r2SCAN+rVV10 predicts that BaC4O4 (space group C2/m) has a D_calc of 3.26 g/cm^3, an energy above the convex hull of competing phases of 346 meV per atom and an E_coh of 6.21 eV/atom.

r2SCAN+rVV10 predicts that Rb2AuBrF8 (space group Immm) has a D_calc of 5.04 g/cm^3, an energy above the convex hull of competing phases of -4 meV per atom and an E_coh of 3.05 eV/atom.

r2SCAN+rVV10 predicts that KNaH2 (space group I41/amd) has a D_calc of 1.48 g/cm^3 and an E_coh of 1.95 eV/atom.

r2SCAN meta-GGA predicts that CaNiZnSi (space group Cmcm) has a D_calc of 4.54 g/cm^3, an energy above the convex hull of competing phases of 21 meV per atom, an E_coh of 3.73 eV/atom and a N(EF) of 0.56 per eV per atom.

r2SCAN meta-GGA predicts that GaBAs2 (space group I-42d) has a D_calc of 5.40 g/cm^3, an energy above the convex hull of competing phases of 114 meV per atom and an E_coh of 3.87 eV/atom.

r2SCAN+rVV10 predicts that CaSb3O4Br3 (space group I4mm) has a D_calc of 5.60 g/cm^3, an energy above the convex hull of competing phases of 28 meV per atom and an E_coh of 3.99 eV/atom.

DFT (PBEsol) gives LiCa2Pt2 (space group Immm) a D_calc of 7.81 g/cm^3 and a N(EF) of 0.33 per eV per atom.

r2SCAN+rVV10 gives DyCl3 (space group C2/m) a D_calc of 3.75 g/cm^3 and an energy above the convex hull of competing phases of 37 meV per atom. Measurements on DyCl3 (C2/m) find a density of 3.67 g/cm³ (273 K).

r2SCAN meta-GGA predicts that KCu4S3 (space group P4/mmm) has a D_calc of 4.68 g/cm^3, an energy above the convex hull of competing phases of 3 meV per atom, an E_coh of 3.68 eV/atom and a N(EF) of 0.42 per eV per atom. In the lab, it shows a density of 4.565 g/cm³ (tetragonal, X-ray density).

r2SCAN+rVV10 gives Pd2Tl6S3 (space group P31m) a D_calc of 9.44 g/cm^3, an E_coh of 3.21 eV/atom and a N(EF) of 0.068 per eV per atom.

r2SCAN meta-GGA predicts that LiPt2Zn (space group Fm-3m) has a D_calc of 14.39 g/cm^3, an E_coh of 4.24 eV/atom and a N(EF) of 0.28 per eV per atom.

r2SCAN meta-GGA gives cation-ordered rock-salt Li3NbO4 a D_calc of 3.99 g/cm^3, an energy above the convex hull of competing phases of -35 meV per atom and an E_coh of 5.44 eV/atom.

r2SCAN meta-GGA predicts that LiGa2F5 (space group C2) has a D_calc of 3.00 g/cm^3 and an E_coh of 4.11 eV/atom.

r2SCAN meta-GGA predicts that NiCuH2 (space group R-3m) has a D_calc of 7.75 g/cm^3, an energy above the convex hull of competing phases of 58 meV per atom, an E_coh of 3.25 eV/atom and a N(EF) of 0.19 per eV per atom.

r2SCAN meta-GGA predicts that Ti4CdInC2 (space group P-6m2) has a D_calc of 6.14 g/cm^3, an E_coh of 5.39 eV/atom and a N(EF) of 0.397 per eV per atom.

r2SCAN meta-GGA gives antiperovskite Fe3SnN (space group Pm-3m) a D_calc of 8.32 g/cm^3, an energy above the convex hull of competing phases of 149 meV per atom, an E_coh of 4.33 eV/atom and a N(EF) of 0.58 per eV per atom.

r2SCAN meta-GGA gives ReAlSi (space group Imm2) a D_calc of 9.94 g/cm^3, an energy above the convex hull of competing phases of 25 meV per atom and an E_coh of 5.71 eV/atom.

r2SCAN meta-GGA predicts that BaPtN (space group Cmcm) has a D_calc of 8.30 g/cm^3, an E_coh of 4.80 eV/atom and a N(EF) of 0.417 per eV per atom.

r2SCAN+rVV10 predicts that Ca2C6P (space group P-3m1) has a D_calc of 2.48 g/cm^3, an energy above the convex hull of competing phases of -53 meV per atom, an E_coh of 6.49 eV/atom and a N(EF) of 0.17 per eV per atom.

r2SCAN meta-GGA gives Hf2Hg (space group I4/mmm) a D_calc of 14.35 g/cm^3, an energy above the convex hull of competing phases of -37 meV per atom, an E_coh of 4.56 eV/atom and a N(EF) of 0.70 per eV per atom.

r2SCAN+rVV10 gives In(NO3)2F (space group C2/m) a D_calc of 3.03 g/cm^3 and an E_coh of 3.85 eV/atom.

r2SCAN meta-GGA predicts that LaPd2Ge (space group R-3m) has a D_calc of 8.49 g/cm^3, an energy above the convex hull of competing phases of 100 meV per atom, an E_coh of 4.82 eV/atom and a N(EF) of 0.54 per eV per atom.

r2SCAN+rVV10 predicts that AlSbCl6 (space group P63) has a D_calc of 2.65 g/cm^3, an energy above the convex hull of competing phases of 68 meV per atom and an E_coh of 3.21 eV/atom.

r2SCAN meta-GGA predicts that AgAlSeS (space group P3m1) has a D_calc of 5.14 g/cm^3, an energy above the convex hull of competing phases of 89 meV per atom and an E_coh of 3.72 eV/atom.

r2SCAN meta-GGA gives CaGa2 (space group P63/mmc) a D_calc of 4.73 g/cm^3, an energy above the convex hull of competing phases of -36 meV per atom, an E_coh of 3.19 eV/atom and a N(EF) of 0.09 per eV per atom.

r2SCAN+U predicts that perovskite YTiO3 (space group Pnma) has a D_calc of 5.28 g/cm^3 and an energy above the convex hull of competing phases of -42 meV per atom.

r2SCAN meta-GGA predicts that Mg(SCN)2 (space group P21/c) has a D_calc of 1.95 g/cm^3, an energy above the convex hull of competing phases of 235 meV per atom and an E_coh of 4.88 eV/atom.

r2SCAN+rVV10 predicts that ZrNF (space group R-3m) has a D_calc of 5.89 g/cm^3 and an E_coh of 6.75 eV/atom.

r2SCAN+rVV10 predicts that Th(CN2)2 (space group I4/mcm) has a D_calc of 5.75 g/cm^3 and an E_coh of 6.64 eV/atom.

r2SCAN+U predicts that RbK2CoF6 (space group R-3m) (non-spin-polarized) has a D_calc of 3.16 g/cm^3.

r2SCAN meta-GGA predicts that MgCuIn (space group P-62m) has a D_calc of 6.20 g/cm^3, an E_coh of 2.77 eV/atom and a N(EF) of 0.283 per eV per atom.

r2SCAN+rVV10 gives Li6PdPt2 (space group P6/mmm) a D_calc of 7.45 g/cm^3, an energy above the convex hull of competing phases of 3 meV per atom, an E_coh of 3.38 eV/atom and a N(EF) of 0.22 per eV per atom.